DFT results

MS1 predicts that tetragonal ordered Ir3Sn0.5Ge0.5 in P4/nbm, tetragonal (remark: doubtful: it includes the strain energy of another functional's geometry) has an energy per atom referenced to the I-42m atomic arrangement of -8.490 meV atom⁻¹.

MS1 gives orthorhombic ordered Cd0.75Hg0.25Te in Pmm2, orthorhombic (remark: doubtful: it includes the strain energy of another functional's geometry) an energy per atom referenced to the I-42m atomic arrangement of -0.478 meV atom⁻¹.

LAK predicts that Rb2ZnGeSe4 in P42/mcm (remark: doubtful: it includes the strain energy of another functional's geometry) has an energy per atom referenced to the I-42m atomic arrangement of 149.0 meV atom⁻¹.

HSE06 hybrid DFT gives triclinic ZnHg2CdS4 in P1, triclinic an energy per atom referenced to the I-42m atomic arrangement of 6.568 meV atom⁻¹.

r2SCAN meta-GGA gives monoclinic In4PAsSb2 in C2, monoclinic an energy per atom referenced to the I-42m atomic arrangement of -19.61 meV atom⁻¹.

r2SCAN meta-GGA gives orthorhombic GaZn2AgS4 in Aem2, orthorhombic an energy per atom referenced to the I-42m atomic arrangement of 22.72 meV atom⁻¹.

HSE06 hybrid DFT gives Sr4Ru2CoNiSi4 in C2 (remark: doubtful: it includes the strain energy of another functional's geometry) an energy per atom referenced to the I-42m atomic arrangement of 17.02 meV atom⁻¹.

RPA@r2SCAN gives orthorhombic Cu3SnO4 in Amm2, orthorhombic (remark: doubtful: it includes the strain energy of another functional's geometry) an energy per atom referenced to the I-42m atomic arrangement of 36.66 meV atom⁻¹.

HSE06 hybrid DFT predicts that monoclinic Cd4AsSe2I in C2, monoclinic has an energy per atom referenced to the I-42m atomic arrangement of -4.028 meV atom⁻¹.

WC gives triclinic CdCu2GeS4 in P1, triclinic (remark: doubtful: it includes the strain energy of another functional's geometry) an energy per atom referenced to the I-42m atomic arrangement of 18.52 meV atom⁻¹.

DFT-LDA predicts that Cu2CdSnTe4 in Aem2 (remark: doubtful: it includes the strain energy of another functional's geometry) has an energy per atom referenced to the I-42m atomic arrangement of 48.19 meV atom⁻¹.

r2SCAN meta-GGA gives monoclinic GaFe2AgTe4 in C2, monoclinic (remark: doubtful: it includes the strain energy of another functional's geometry) an energy per atom referenced to the I-42m atomic arrangement of -12.23 meV atom⁻¹.